Bi2PbTe4, atomically thin sheet | LAK | E_vac − E_CBM: 4.1 eV